DFT results

| Compound | Case | Method | Remark | C_Q(¹¹⁵In) [MHz] | Electric field gradient asymmetry parameter |
|---|---|---|---|---|---|
| a-InGaZnO₄ at a low density of 5.53 g/cm³ | In atom (bonded to 6 O at 2.10 to 2.61 Å), undefected host, quenched structure no. 5 | DFT-r2SCAN | such values missed their lab check, which had only other elements; a learned potential made the glass; the sign means little, as η is near 1 | -146 | 0.95 |